Compound, Symmetry, Case, Functional, Remark, Result
Mg5In, Cmmm, -, DFT-r2SCAN, -, mean density of states in a window of roughly ±0.4 eV centred on EF 0.408 states/eV per atom
NbFeCoGa, F-43m, -, GAM, -, mean density of states in a window of roughly ±0.4 eV centred on EF 0.706 states/eV per atom; spin polarization P close to the Fermi level 36.81 %; largest atomic spin magnetic moment 0.680 Bohr magnetons
hexagonal Sc2CS, P63/mmc, "Sb_S defect, 1 of 8 replaced", DFT (LDA), -, mean density of states in a window of roughly ±0.4 eV centred on EF 0.157 states/eV per atom
rhombohedral BaMgPdZn, R3m, "In_Mg defect, 1 of 8 replaced", DFT-PBEsol, -, mean density of states in a window of roughly ±0.4 eV centred on EF 0.553 states/eV per atom
tetragonal ScNi2Zn, P4/mmm, "neutral v_Sc defect, supercell size: 32 atoms", DFT-r2SCAN, -, mean density of states in a window of roughly ±0.4 eV centred on EF 0.457 states/eV per atom
orthorhombic NiBiTe, Pmn21, "Al_Ni defect, 1 of 8 replaced", DFT-HSE06, -, mean density of states in a window of roughly ±0.4 eV centred on EF 0.373 states/eV per atom
triclinic AuSe6Br2, P-1, -, r2SCAN+D3(BJ), "doubtful: the average over energy may be far from the value at the Fermi level itself, and can even change the other way", mean density of states in a window of roughly ±0.4 eV centred on EF 0.290 states/eV per atom
monoclinic Ag4Zn2Ga5, C2/m, -, r2SCAN+SOC, -, mean density of states in a window of roughly ±0.4 eV centred on EF 0.297 states/eV per atom
monoclinic ScHf3Al8, Cm, -, TASK, -, mean density of states in a window of roughly ±0.4 eV centred on EF 0.296 states/eV per atom
monoclinic ordered Sn0.25Si0.75, C2/m, "Ga_Sn defect, 12.5% Ga doping", DFT-PBEsol, -, mean density of states in a window of roughly ±0.4 eV centred on EF 0.163 states/eV per atom
cubic Ni7Si, Fm-3m, "neutral v_Si defect, supercell size: 32 atoms", DFT-r2SCAN, -, mean density of states in a window of roughly ±0.4 eV centred on EF 0.990 states/eV per atom; spin polarization P close to the Fermi level -61.50 %; largest atomic spin magnetic moment 0.811 Bohr magnetons
tetragonal BaCuTe2, P4/nmm, -, DFT-r2SCAN, -, mean density of states in a window of roughly ±0.4 eV centred on EF 0.299 states/eV per atom
Ti2GaN MAX phase, -, "W_Ti defect, 1 of 16 replaced", DFT (LDA), -, mean density of states in a window of roughly ±0.4 eV centred on EF 0.439 states/eV per atom
Ag4Cu4PO5, C2, close pair, DFT-r2SCAN, "doubtful: the cells may be in different spin or electronic states, so their differences needn't come from the stated change", mean density of states in a window of roughly ±0.4 eV centred on EF 0.141 states/eV per atom; total spin magnetic moment of the cell 3.994 Bohr magnetons; pair interaction energy (negative = attractive) -2.456 eV
trigonal NbWS2Se2, P3m1, "neutral v_Nb defect (next to 6 Se), supercell size: 48 atoms", optB88-vdW, -, mean density of states in a window of roughly ±0.4 eV centred on EF 0.321 states/eV per atom
cubic CmO2, Fm-3m, -, LDA+U, doubtful, mean density of states in a window of roughly ±0.4 eV centred on EF 0.562 states/eV per atom; spin polarization P close to the Fermi level 99.85 %
TiPt8, I4/mmm, -, DFT-PBEsol, -, mean density of states in a window of roughly ±0.4 eV centred on EF 0.835 states/eV per atom
Sc2Ni3Zn, P63/mmc, -, DFT-r2SCAN, -, mean density of states in a window of roughly ±0.4 eV centred on EF 0.607 states/eV per atom
TaMo15, Pm-3m, "W substituting for Mo (site 2 of 4), 1 in 30", DFT-HSE06, -, mean density of states in a window of roughly ±0.4 eV centred on EF 0.418 states/eV per atom
hexagonal Co4Cu, P-6m2, "Ag_Cu defect, 25% Ag doping", DFT (LDA), -, mean density of states in a window of roughly ±0.4 eV centred on EF 1.096 states/eV per atom; spin polarization P close to the Fermi level -31.40 %; total spin magnetic moment of the cell 23.64 Bohr magnetons; largest atomic spin magnetic moment 1.557 Bohr magnetons
orthorhombic ZrTi5BSb2, Amm2, -, DFT-PBEsol, -, mean density of states in a window of roughly ±0.4 eV centred on EF 0.641 states/eV per atom; mixing energy relative to Ti6BSb2 and Zr6BSb2 in the P-62m structure -8.431 meV atom⁻¹
monoclinic YFe4Ni8, C2/m, "neutral v_Ni defect (10-fold site), supercell size: 26 atoms", DFT-PBEsol, doubtful: it relaxed to a cell whose proportions differ from the given one's by over 8%, mean density of states in a window of roughly ±0.4 eV centred on EF 1.065 states/eV per atom; spin polarization P close to the Fermi level -45.74 %; total spin magnetic moment of the cell 26.48 Bohr magnetons; largest atomic spin magnetic moment 2.449 Bohr magnetons
rhombohedral HfTaVC2, R3m, -, optB86b-vdW, -, mean density of states in a window of roughly ±0.4 eV centred on EF 0.449 states/eV per atom
monoclinic Mg5In2Ga, C2/m, -, DFT (LDA), -, mean density of states in a window of roughly ±0.4 eV centred on EF 0.359 states/eV per atom
hexagonal Zr5CSb3, P63/mcm, "Ti_Zr defect (17-fold site), 1 of 20 replaced", DFT-PBEsol, -, mean density of states in a window of roughly ±0.4 eV centred on EF 0.542 states/eV per atom
hexagonal Ni5Al, P-62m, -, r2SCAN+rVV10, -, mean density of states in a window of roughly ±0.4 eV centred on EF 1.065 states/eV per atom; spin polarization P close to the Fermi level -54.94 %; largest atomic spin magnetic moment 0.540 Bohr magnetons
trigonal Pt2Al3, P-3m1, "Pb_Al defect (11-fold site), 1 of 27 replaced", DFT-PBEsol, -, mean density of states in a window of roughly ±0.4 eV centred on EF 0.186 states/eV per atom
monoclinic Sc4CNS2, P2/m, -, OFR2, -, mean density of states in a window of roughly ±0.4 eV centred on EF 0.256 states/eV per atom
2H-tantalum(IV) sulfide, P63/mmc, "Bi_Ta defect, 25% Bi doping", r2SCAN+D3(BJ), -, mean density of states in a window of roughly ±0.4 eV centred on EF 0.622 states/eV per atom
cubic Pd13Te3, Fd-3m, "S_Te defect (site 2 of 2), 1 of 6 replaced", DFT-HSE06, -, mean density of states in a window of roughly ±0.4 eV centred on EF 0.442 states/eV per atom
rhombohedral ordered Zr0.5Ti0.5VN2, R-3m, -, r2SCAN+D3(BJ), -, mean density of states in a window of roughly ±0.4 eV centred on EF 0.622 states/eV per atom
tetragonal ZrNbSn, I4/mmm, "Pb_Sn defect, 1 of 10 replaced", optB88-vdW, -, mean density of states in a window of roughly ±0.4 eV centred on EF 0.599 states/eV per atom